Calculated properties

Crystal & Symmetry & System & Theory & Result & experiment \\
\hline
Sc2GeTe4 & C2/m & temperature: 300 & r2SCAN meta-GGA & lattice thermal conductivity along c at 300 K by the Boltzmann equation in r2SCAN 0.92 W/(m K) & - \\
CaLaMgTaO6 & #4 & temperature: 300 & r2SCAN meta-GGA & lattice thermal conductivity along c at 300 K by the Boltzmann equation in r2SCAN 3.47 W/(m K) & - \\
ordered Mg0.75Zn0.25Te & #121 & temperature: 300 & r2SCAN meta-GGA & lattice thermal conductivity along c at 300 K by the Boltzmann equation in r2SCAN 12.04 W/(m K); rise in the lattice thermal conductivity in r2SCAN at 300 K with one isotope of each element 3.6 % & - \\
BaSrLuBiO6 & #4 & temperature: 300 & r2SCAN meta-GGA & lattice thermal conductivity along c at 300 K by the Boltzmann equation in r2SCAN 2.60 W/(m K) & - \\
Ag2CdSiSe3S & #31 & temperature: 300 & r2SCAN meta-GGA & lattice thermal conductivity along c at 300 K by the Boltzmann equation in r2SCAN 0.74 W/(m K) & - \\
SrY2O4 & #62 & temperature: 300 & r2SCAN meta-GGA & lattice thermal conductivity along c at 300 K by the Boltzmann equation in r2SCAN 2.87 W/(m K) & thermal conductivity = 7.6 W/(m K) (polycrystal, 300 K, 98.8% dense, laser flash) \\
K2LiGaF6 & #225 & temperature: 300 & r2SCAN meta-GGA & lattice thermal conductivity along c at 300 K by the Boltzmann equation in r2SCAN 2.35 W/(m K) & - \\
Th3PN3 & #160 & temperature: 300 & r2SCAN meta-GGA & lattice thermal conductivity along c at 300 K by the Boltzmann equation in r2SCAN 5.58 W/(m K) & - \\
Sr3GeBr2 & C2/m & temperature: 300 & r2SCAN meta-GGA & lattice thermal conductivity along c at 300 K by the Boltzmann equation in r2SCAN 0.49 W/(m K) & - \\
Ga4SnSb2Te & #82 & temperature: 300 & r2SCAN+rVV10 & lattice thermal conductivity along c at 300 K by the Boltzmann equation in r2SCAN 12.31 W/(m K) & - \\
rhombohedral Bi2Te3 & - & temperature: 300, grain: 50 & r2SCAN+rVV10 & lattice thermal conductivity along c at 300 K by the Boltzmann equation in r2SCAN 0.75 W/(m K); share of the lattice thermal conductivity in r2SCAN at 300 K that is left in grains of 50 nm 61.6 % & thermal conductivity = 1.29 W/(m K) (single crystal, along c) \\
ErAgTe2 & #156 & temperature: 300 & r2SCAN+rVV10 & lattice thermal conductivity along c at 300 K by the Boltzmann equation in r2SCAN 0.63 W/(m K) & - \\